Simulation summary

At the rev-vdW-DF2 level, the surface reaction Si3H8_ad → SiH3SiHSiH3_ad + H_ad on Si-terminated CoSi2(111) in the presence of 9.0 coadsorbed Cl per nm² (1.12 nm² of surface per periodic cell) (remark: this method missed its lab check on clean surfaces' barriers; the surface itself rearranges; the layer rearranges into a higher form than its reference, and a lower one may exist; may include a further rebuilding of the surface) shows an activation energy from the adsorbed reactant of 2.17 eV, a transition-state energy relative to the separately adsorbed products of 1.18 eV and an apparent activation energy relative to the gas-phase reactant of 1.80 eV.
At the rev-vdW-DF2 level, dissociation of adsorbed SiF3N(CH3)2 into adsorbed N(CH3)2 and SiF3 on Si/Ti-terminated C54-TiSi2(131) (axis setting a < b < c) (remark: this method missed its lab check; DFT didn't follow the whole path) shows an activation energy from the adsorbed reactant of 0.25 eV and an apparent activation energy relative to the gas-phase reactant of -0.84 eV.
According to RPBE//rev-vdW-DF2, CH2CCH(ads) → CH2CC(ads) + H(ads) on Al/Cu-terminated η2-CuAl(001) in the b < c < a axis setting has an activation energy from the adsorbed reactant of 1.32 eV.
According to optB88-vdW//rev-vdW-DF2, the reaction Rh(MeCp)(chd)* → Rh(cyclo[CH2CHCHCHCHCH])(MeCp)* + H* on Rh(211) precovered with 7.3 CO per nm² (1.78 nm² cell, chd: 1,3-cyclohexadiene) (remark: the same calculation in rev-vdW-DF2 missed its lab check on clean surfaces' barriers; the barrier may be too low, as DFT didn't follow the whole path) has an activation energy from the adsorbed reactant of 0.79 eV and an apparent activation energy relative to the gas-phase reactant of -1.77 eV.
According to optB88-vdW//rev-vdW-DF2, the dissociation of adsorbed CHOH to adsorbed CH and OH on Si-terminated HfSi(210) (lattice constants b < c < a) (remark: the same calculation in rev-vdW-DF2 missed its lab check) has an activation energy from the adsorbed reactant of 0.17 eV.
At the optB88-vdW//rev-vdW-DF2 level, the reaction Ru(Me-amd)2(CO)2* → Ru(Me-amd)(CO)2* + Me-amd* on Al-terminated RuAl(100) precovered with 1.9 Me-amd per nm² (1.61 nm² cell, Me-amd: N,N'-dimethylacetamidinate) (remark: the same calculation in rev-vdW-DF2 missed its lab check on clean surfaces' barriers; DFT didn't follow the whole path) shows an activation energy from the adsorbed reactant of 0.64 eV.
At the r2SCAN+rVV10//rev-vdW-DF2 level, the reaction SiH2SiH2* → 2 SiH2* on Si/Ti-terminated Ti5Si3(0001) (remark: the same calculation in rev-vdW-DF2 missed its lab check; run without spin, with rev-vdW-DF2's change with spin added; the program warned about an electronic state) shows an activation energy from the adsorbed reactant of 0.90 eV.
According to r2SCAN+rVV10//rev-vdW-DF2, *Hf(NH3)Br4 → *Hf(NH2)Br4 + *H on the Hf/N-terminated HfN(100) facet (remark: the same calculation in rev-vdW-DF2 missed its lab check; a much lower path may exist) has an activation energy from the adsorbed reactant of 1.76 eV.
At the r2SCAN+rVV10//rev-vdW-DF2 level, the reaction Ni(CH2CHCH2)(Cp)* → Ni(CH2CHCH2)* + (Cp)* on Ni/Si-terminated NiSi(111) precovered with 7.8 Ni per nm² (1.16 nm² of surface per periodic cell) (remark: the same calculation in rev-vdW-DF2 missed its lab check on clean surfaces' barriers; an adsorbed state may be short-lived; only an estimate, as no saddle converged) shows an activation energy from the adsorbed reactant of 0.13 eV.
At the r2SCAN+rVV10//rev-vdW-DF2 level, the reaction CH3CHCH2* → CH3CCH2* + H* on Al/Cu-terminated θ-CuAl2(101) (remark: the same calculation in rev-vdW-DF2 missed its lab check) shows an activation energy from the adsorbed reactant of 0.99 eV and an apparent activation energy relative to the gas-phase reactant of 0.50 eV.
At the optB88-vdW//rev-vdW-DF2 level, the bond-breaking step MoO2Br2* → MoOBr2* + O* on silicon-precovered molybdenum (110), 10.7 Si nm⁻² (1.12 nm² of surface per periodic cell) (remark: the same calculation in rev-vdW-DF2 missed its lab check on clean surfaces' barriers; an adsorbed state may be short-lived) shows an activation energy from the adsorbed reactant of 0.67 eV.
According to RPBE//rev-vdW-DF2, the reaction Ru(acac)3* → Ru(CH3C(O)CHC(CH2)O)(acac)2* + H* on Ru(10-15) precovered with 5.9 NH per nm² (1.69 nm² cell, acac: acetylacetonate) (remark: the layer rearranges into a higher form than its reference, and a lower one may exist; the search may have missed a lower arrangement of the layer; the reactant is unbound in this method, so this means little) has an activation energy from the adsorbed reactant of 0.80 eV.
At the r2SCAN+rVV10//rev-vdW-DF2 level, the reaction Ir(cod)(Cp)* → Ir(cyclo[CCHCHCHCH])(cod)* + H* on Ir(211) precovered with 7.7 CO per nm² (1.82 nm² cell, cod: 1,5-cyclooctadiene) (remark: the same calculation in rev-vdW-DF2 missed its lab check on clean surfaces' barriers; the saddle has no imaginary mode on a rigid slab; the barrier may be too low, as DFT didn't follow the whole path) shows an activation energy from the adsorbed reactant of 0.91 eV.
According to RPBE//rev-vdW-DF2, the elementary step CH2ICH* + * → CH2CH* + I* on W(110) (remark: the saddle is mainly another motion than the bond's breaking) has an activation energy from the adsorbed reactant of 0.02 eV.
At the r2SCAN+rVV10//rev-vdW-DF2 level, the reaction SiH2I2* → SiHI2* + H* on Ni-terminated δ-Ni2Si(100) (axes b < a < c) precovered with 13.4 Si per nm² (1.05 nm² cell) (remark: the same calculation in rev-vdW-DF2 missed its lab check on clean surfaces' barriers; the surface itself rearranges) shows an activation energy from the adsorbed reactant of 0.34 eV, a transition-state energy relative to the separately adsorbed products of 2.28 eV and an apparent activation energy relative to the gas-phase reactant of -0.30 eV.
According to rev-vdW-DF2, the dissociation of adsorbed Al(CH3CH(CH2)CH3)F into adsorbed Al(CH3CH(CH2)CH3) and adsorbed F on the Al-terminated NiAl(100) surface (remark: this method missed its lab check) has an activation energy from the adsorbed reactant of 0.38 eV.
According to r2SCAN+rVV10//rev-vdW-DF2, the reaction Si2H6* → 2 SiH3* on Ru/Si-terminated CsCl-type RuSi(110) precovered with 2.1 tmm per nm² (0.97 nm² cell, tmm: trimethylenemethane) (remark: the same calculation in rev-vdW-DF2 missed its lab check on clean surfaces' barriers; an adsorbate has partly split; it may split as it lands) has an activation energy from the adsorbed reactant of 0.98 eV.
According to RPBE//rev-vdW-DF2, the reaction CH3CHC* → CH2CHC* + H* on Pt(111) has an activation energy from the adsorbed reactant of 1.02 eV.
At the r2SCAN+rVV10//rev-vdW-DF2 level, the reaction Al(hfac)(CH3)2* → Al(CH3)2* + hfac* on Cu(111) (hfac: hexafluoroacetylacetonate) (remark: the same calculation in rev-vdW-DF2 missed its lab check; only an estimate, as no saddle converged) shows an activation energy from the adsorbed reactant of 0.99 eV and an apparent activation energy relative to the gas-phase reactant of 0.16 eV.
At the r2SCAN+rVV10//rev-vdW-DF2 level, PH* scission into H* + P* over mixed Mo/Si-terminated MoSi2(110) in its tetragonal structure (remark: the same calculation in rev-vdW-DF2 missed its lab check; the saddle is mainly another motion than the bond's breaking) shows an activation energy from the adsorbed reactant of 0.21 eV.
At the r2SCAN+rVV10//rev-vdW-DF2 level, the reaction Al(CH3CH(CH2)CH3)2I* → Al(CH3CH(CH2)CH3)2* + I* on Al-terminated D023-ZrAl3(110) (remark: the same calculation in rev-vdW-DF2 missed its lab check) shows an activation energy from the adsorbed reactant of 0.62 eV and an apparent activation energy relative to the gas-phase reactant of -1.14 eV.
At the optB88-vdW//rev-vdW-DF2 level, the reaction Al(N(CH3)2)3* → Al(N(CH3)2)2* + N(CH3)2* on Al/Sc-terminated Al3Sc(111) precovered with 2.0 Me-amd per nm² (2.03 nm² cell, Me-amd: N,N'-dimethylacetamidinate) (remark: the same calculation in rev-vdW-DF2 missed its lab check on clean surfaces' barriers) shows an activation energy from the adsorbed reactant of 0.76 eV, an apparent activation energy relative to the gas-phase reactant of -1.04 eV and a ΔEa,app (covered − clean), with gas-phase reference states of 0.56 eV.
At the optB88-vdW//rev-vdW-DF2 level, the reaction W((CH3)3CN)2(N(CH3)2)2* → W((CH3)3CN)(N(CH3)2)2* + (CH3)3CN* on Si-terminated tetragonal WSi2(112) (remark: the same calculation in rev-vdW-DF2 missed its lab check) shows an activation energy from the adsorbed reactant of 2.07 eV.
At the optB88-vdW//rev-vdW-DF2 level, the reaction TaCp(CO)4* → TaCp(CO)3* + CO* on N-terminated ε-TaN(10-11) (remark: the same calculation in rev-vdW-DF2 missed its lab check) shows an activation energy from the adsorbed reactant of 0.46 eV and an apparent activation energy relative to the gas-phase reactant of -3.44 eV.
According to optB88-vdW//rev-vdW-DF2, the elementary step cyclo[CH(SiI3)CHCHCHCH]* → cyclo[CH(SiI2)CHCHCHCH]* + I* on ZrSi2(021) with Si termination (lattice setting c < a < b) (remark: the same calculation in rev-vdW-DF2 missed its lab check) has an activation energy from the adsorbed reactant of 0.58 eV and an apparent activation energy relative to the gas-phase reactant of -1.17 eV.
At the rev-vdW-DF2 level, the reaction CH3CCHCCH2* → CH3CCHCCH* + H* on Al-terminated Ni2Al3(10-11) (remark: this method missed its lab check) shows an activation energy from the adsorbed reactant of 1.16 eV.